Simulation summary

When Ge3Si7 [R3m] is calculated with GFN1-xTB (tight binding), the calculated band gap is 0.41 eV. In experiments on Si0.70Ge0.30 (alloy, amorphous), the optical gap is 1.5 eV (film, hydrogenated (a-Si1-xGex:H)).